Simulation summary

| crystal | space group | method | ΔH_mix relative to Mg₂SiO₄ (Fd3̄m) and Mg₂GeO₄ (Fd3̄m) [meV atom⁻¹] |
|---|---|---|---|
| Mg4SiGeO8 | F-43m | RPA@r²SCAN | 2.603 |